DD-r²SCAN gives a P_O center in IGZO (P2/m, #10) (ordered cation arrangement, at the O site with 3 In and 1 Zn nearest neighbours, mean distance 2.12 Å, net magnetization 0 μB in charge state +7 and 1 μB in charge state +6, metastable structure in charge state +7) (remark: it has rearranged away from the named sites; one charge is never the lowest (negative U); an unsure charge correction) a (7+/6+) defect level above the top of the valence band of 1.16 eV and a (7+/6+) defect level below the bottom of the conduction band of 2.92 eV. DFT-r2SCAN gives a H_O center in m-hafnium oxide (net defect charge -1, hydrogen shifted from the triply coordinated oxygen position on relaxation) a distance r(H–O) to the 4th nearest O (counting atoms neighbouring H or its site before relaxation) of 2.62 Å and a stretching constant k(H–O) for the 4th nearest O among atoms neighboring H or its starting site of 0.7 eV/Å². rev-vdW-DF2//r²SCAN+rVV10 gives the reaction Ru(acac)2(CO)2 → Ru(acac)2(CO)* + CO (Ru(acac)2(CO)2 = bis(acetylacetonato)dicarbonylruthenium) at a full inhibitor layer of acetic acid (bound by AcOH + OH* → C2H3O2* + H2O; 3.4 per nm²) on amorphous SiO2 with 4.1 OH per 100 Å² of surface (cell footprint 1.45 nm²) (remark: not checked against measurements; one patch of a glass that a learned potential made; the slab has a lower form) an E(adsorbed products) − E(separated reactants) of 1.35 eV. rev-vdW-DF2 predicts that the band of the Ge-H stretch of GeH bonded to two Ge and two Si (one mode per cell) at the reacting site after the step GeH3* → GeH* + H2(g) (at two bonded surface atoms (Ge-GeH3 and Ge-H)) on otherwise H-passivated (110) surface of Si (cell covering 1.3 square nanometres) (remark: the product may have lower forms) has a harmonic vibrational wavenumber ν̃ of 1949 1/cm.